Computed values

Rb2NiBr5 in I4mm; HSE06; mean atomic volume: 35.8 Å³/atom
Pt4NiAl5 in Cmmm; PET-OMat-S (machine-learned potential); mean atomic volume: 14.3 Å³/atom
Ru3Co2Ni in P3m1; r2SCAN; mean atomic volume: 12.3 Å³/atom
Co4Pd5PtNi2 in P1; r2SCAN; mean atomic volume: 13.2 Å³/atom
SrAu2SnS4 in I222; r²SCAN0; mean atomic volume: 25.8 Å³/atom
LiNbO3-type ZnSnO3 in R3c; PBEsol; mean atomic volume: 11.2 Å³/atom
TaPtZn2 in P4mm; PBEsol; mean atomic volume: 14.7 Å³/atom
AlIn2GaN4 in I-4; PBEsol; mean atomic volume: 13.0 Å³/atom
Y2Pd6Si in R-3m; r2SCAN; mean atomic volume: 17.5 Å³/atom
MgZnPbSnTe4 in P2/m; PBEsol; mean atomic volume: 28.1 Å³/atom
RbLi2F3 in I4/mmm; HSE06; mean atomic volume: 12.4 Å³/atom
Sr2Ni2As2N in C2/m; PBEsol; mean atomic volume: 18.2 Å³/atom
KTlCl2 in Fm-3m; HSE06; mean atomic volume: 28.6 Å³/atom
CaPd2Au4 in I4/mmm; r²SCAN+SOC; mean atomic volume: 18.4 Å³/atom
Co2Pd4Ni5 in C2/m; EAM (force field); mean atomic volume: 12.6 Å³/atom
La2Pd6Al in P-3m1; PET-OMat-S (machine-learned potential); mean atomic volume: 19.4 Å³/atom